DFT results

At the DFT (LDA) level, L12 AlCu₃ (Pm-3m) (remark: doubtful: it includes the strain energy of another functional's geometry) shows a relative energy vs. the Pmmm polymorph of -39.18 meV/atom.

At the DFT-r2SCAN level, PbCsI₂Br (Pmmm) (initial structure: P21/m) (remark: doubtful: it includes the strain energy of another functional's geometry) shows a relative energy vs. the Pmmm polymorph of -0.01 meV/atom.